DFT results

Formula	Case	Functional	Remark	Transition-state level on the energy profile, with the gas-phase reactant as zero [eV]
reaction CoCp(CO)2* → Co(cyclo[CCHCHCHCH])(CO)2* + H* on Co/Si-terminated CoSi(100) precovered with 6.4 Cl per nm²	1.56 nm² cell	RPBE//rev-vdW-DF2	any barrier to entering the layer is left out	1.96
elementary step N2H4* → NH2NH* + H* on PF3-covered Ir(111) with 2.9 preadsorbed PF3 per nm²	1.03 nm² cell	RPBE//rev-vdW-DF2	any barrier to entering the layer is left out	0.08
(CH3)2NNH2* → N(CH3)2* + NH2* on CH2CHCH2-precovered Mo(110) (2.7 CH2CHCH2/nm²)	1.12 nm² cell	optB88-vdW//rev-vdW-DF2	the same calculation in rev-vdW-DF2 missed its lab check on clean surfaces' barriers; the layer rearranges into a higher form than its reference, and a lower one may exist; any barrier to entering the layer is left out	-0.82
the reaction Sc(MeCp)3* → Sc(cyclo[C(CH2)CHCHCHCH])(MeCp)2* + H* on Al/Sc-terminated Al3Sc(111) precovered with 10.3 Sc per nm²	2.03 nm² cell	optB88-vdW//rev-vdW-DF2	the same calculation in rev-vdW-DF2 missed its lab check on clean surfaces' barriers; the surface itself rearranges; only an estimate, as no saddle converged; a reactant or product has no intact minimum	-3.63